DFT results

r2SCAN run on LaMnSbO (space group P4/nmm) finished: spin polarisation of a current along its best direction = 0.0 %, largest altermagnetic splitting = 0.00 eV, mean altermagnetic splitting = 0.000 eV
PBE run on YCu5S4 (space group C2/c), spin-unpolarized finished: volume = 17.2 Å³/atom
HSE06 run on LiSnTeI (space group P4/mmm) finished: theoretical band gap = 0.45 eV
HSE06 run on K2Pb2TeSe2 (space group I2_12_12_1) finished: theoretical least direct gap = 1.37 eV